{"compound": "CuAu-ordered GaAlAs2", "space_group": "P-4m2", "system": "interstitial Pd, an ordered alloy", "method": "DD-RSH-CAM", "distance from the Pd atom to its nearest neighbour, Al (charge +1) [Å]": 2.57, "distance from the Pd atom to its nearest neighbour, As (charge 0) [Å]": 2.57}